Simulation summary

With r2SCAN, we obtain for Ti5Ga3Al (P63/mcm, no. 193) a quadrupole coupling size (Al) of 2.69 MHz and a highest NQR line (Al) of 0.806 MHz.
Calculations on MnAl2Te4 (P-42m, no. 111) with r2SCAN+rVV10 yield a calculated least direct gap of 1.34 eV and a calculated band gap with spin-orbit coupling of 1.20 eV.
With r2SCAN+rVV10, we obtain for Fr2TlAuCl6 (Fm-3m, no. 225) a colour CIELAB (L*) of 59, a colour CIELAB (a*) of 12, a colour CIELAB (b*) of 69 and a colour CIELAB (C*) of 70.
Calculations on NaMnScTe3 (Cmcm, no. 63) with r2SCAN+rVV10 yield a nearest neighbours (Mn–Te) of 2.65 Å, a nearest neighbours (Sc–Te) of 2.94 Å and a nearest neighbours (Na–Te) of 3.30 Å.